Q: What does r2SCAN meta-GGA give for S substituting for Si at the coincidence interface of tetragonal MoSi2(110) with bcc Ta(110) (one solute atom per 1.06 nm², matched at 3:7 surface cells, rotated by 24.7°, Ta strained by 1.4% and -3.1%) (remark: not checked against measurements; an idealized interface, with no sites tried inside the Ta)?
A: The energy change on moving the solute from a substitutional site in bulk MoSi2 to the most stable segregation site is -1.07 eV.

Task: estimate the r2SCAN meta-GGA result for Mn_Si substitution at the coincidence-site-lattice interface between tetragonal MoSi2(110) and β-Si3N4(0001) (one solute atom per 0.53 nm², with Si3N4 strained 3.1% and 2.8% to fit a 3:1 surface-cell match at 29.9° rotation) (remark: not checked against measurements; an idealized interface, with no sites tried inside the Si3N4).
Answer: energy change on moving the solute from a substitutional site in bulk MoSi2 to the most stable segregation site -1.03 eV